DFT results

When an Os-on-Hf substitution in m-HfO₂ (net spin 1 μB at charge +3 and 2 μB at charge +2) is calculated with HISS (remark: such values missed their lab check), the vertical emission energy if radiative (electron capture at charge +3) is 4.99 eV.